## Co₂FeIn [P4/mmm]
MACE-MPA-0 (machine-learned potential) results
shear modulus (Hill average): 75.15 GPa
Young's modulus (Hill average): 196.4 GPa
elastic constant C11: 285.4 GPa
elastic constant C12: 68.39 GPa
elastic constant C13: 151.7 GPa
elastic constant C33: 207.8 GPa

## Pd₂PtTl [P4/mmm], +1.6% biaxial strain in the (001) plane
WC results
density of states within about 0.2 eV of the Fermi level: 0.826 states/eV per atom
mean Fermi velocity: 3.393 10⁵ m/s

## GeS₃Sn, sheet, +2% biaxial strain in its plane
DFT (r2SCAN) results
ionization energy: 6.07 eV

## Al₃Fe₅ [Im3̄m], -1% biaxial strain in the (001) plane
hybrid DFT (HSE06) results
density of states within about 0.2 eV of the Fermi level: 0.246 states/eV per atom
spin polarisation near the Fermi level: -5.61 %
largest spin moment on one atom: 3.006 μB

## Mg2CdHg2Te5 [C2]
CAM-B3LYP results
computed band gap: 3.92 eV

## C₄FeO₄ [Ibam], on the lattice of RuC4O4
r²SCAN+rVV10 results
hole mass (harmonic mean over directions): 3.133 m_e

## Bi₂Mg₇ [P3̄1m]
hybrid DFT (HSE06) results
remark: doubtful: it includes the strain energy of another functional's geometry
formation energy: -0.04 eV/atom

## ordered HfSe₁.₂₅S₀.₇₅ [Pm], Pm order with 46% unlike pairs
r²SCAN+D3(BJ) results
energy relative to the Pm order with 54% unlike pairs: -0.950 meV/atom

## Ba2AlGeP [P21/m]
PET-OMat-S (machine-learned potential) results
remark: without LO-TO splitting
highest zone-center phonon frequency: 432 cm-1

## hexagonal La2O3 [P-3m1], +2% uniaxial strain along [11-20], other dimensions held
DFT (PBEsol) results
lowest optical phonon at the zone centre (negative if imaginary): 101.1 cm⁻¹
mean electronic relative permittivity: 4.860
long-wavelength refractive index (mean over directions): 2.204
measured: unstrained La2O3 (P-3m1): electronic permittivity = 4 (refractive index squared), refractive index = 1.89 (at 2000 nm)

## SrCaS2O8 [R-3]
hybrid DFT (HSE06) results
mean electron effective mass: 0.48 m_e

## Mg3Nb6O11 [P-3m1]
hybrid DFT (HSE06) results
computed band gap: 1.24 eV

## GaHgZr₂ [P4/mmm]
hybrid DFT (HSE06) results
remark: doubtful: it includes the strain energy of another functional's geometry
formation energy: -0.45 eV/atom

## Pd5RhCo10 [C222]
DFT (PBEsol) results
formation energy: 0.08 eV/atom

## SmOF [R-3m]
SevenNet-0 (machine-learned potential) results
formation energy: -3.83 eV/atom

## AsO₄Ta [Cmc2₁]
SevenNet-l3i5 (machine-learned potential) results
formation energy: -2.05 eV/atom

## Al₂B₂P₃Sb [Cm]
hybrid DFT (HSE06) results
density: 3.454 g/cm³
mean distance to the nearest neighbour: 2.119 Å
lattice constant a: 12.07 Å
lattice constant b: 3.633 Å
lattice constant c: 6.439 Å
β of the conventional cell: 98.85 °

## In₂Sn₇ [P3̄1m], +1% biaxial strain in the (0001) plane, other dimensions held
PET-OMAD-S (machine-learned potential) results
energy relative to the unstrained cell: 1.778 meV/atom
mean in-plane stress, positive in tension: 1.061 GPa

## CdCu₃O₄ [R3̄m]
DFT (PBEsol) results
density of states within about 0.2 eV of the Fermi level: 0.675 states/eV per atom

## CsF₆RuTl [F4̄3m]
SevenNet-l3i5 (machine-learned potential) results
lowest optical phonon at the zone centre (negative if imaginary): -48.12 cm⁻¹

## CSc₃Zn [Cmcm]
MACE-MPA-0 (machine-learned potential) results
shear modulus (Hill average): 38.45 GPa
Young's modulus (Hill average): 98.01 GPa
Poisson's ratio (Hill average): 0.275
longitudinal speed of sound in a polycrystal: 5.616 km/s
transverse speed of sound in a polycrystal: 3.130 km/s
elastic Debye temperature: 396.2 K

## LaNbO₆SrZn [P1]
MACE-MPA-0 (machine-learned potential) results
shear modulus (Hill average): 49.17 GPa
Young's modulus (Hill average): 131.0 GPa
Poisson's ratio (Hill average): 0.332
longitudinal speed of sound in a polycrystal: 5.710 km/s
transverse speed of sound in a polycrystal: 2.863 km/s
elastic Debye temperature: 403.4 K

## MnV2S2Se2 [C2/m], spins up-up-down
MGGAC results
density of states within about 0.4 eV of the Fermi level: 0.591 states/eV per atom
spin polarisation near the Fermi level: 8.41 %
largest spin moment on one atom: 3.844 μB

## O₂Y₂Zr [I4/mmm]
DFT (r2SCAN) results
volume: 22.2 Å³/atom